EAM (force field) gives TaW6 [C2/m] (remark: without LO-TO splitting) a top zone-centre optical mode of 217 cm^-1.

PBEsol gives AuGaAl [P4mm, tetragonal] (remark: without LO-TO splitting) a top zone-centre optical mode of 346 cm^-1.

rev-vdW-DF2 gives a sheet of GeC [P-6m2] (3 layers) (remark: without LO-TO splitting) a top zone-centre optical mode of 841 cm^-1.

WC gives Sn2Sb2Se5 [Cm, monoclinic] (remark: without LO-TO splitting) a top zone-centre optical mode of 161 cm^-1.